At the RPBE ΔSCF on r²SCAN+rVV10 geometries level, a surface Co atom (bonded to 9 Co, and to Ga of the adsorbate; 0.2 Å above the adsorbate-free surface's top heavy atom; one of 3 alike) beside intact adsorbed GaEt3 on clean Co(0001) surface (at a coverage of 1.19/nm²) (remark: its lab check passed, but had no case like this; at best metastable, as a reacted form is lower; about the mean of a spin-split line) shows a core-level Co 2p3/2 binding-energy shift (relative to the substrate's own line) of -0.16 eV.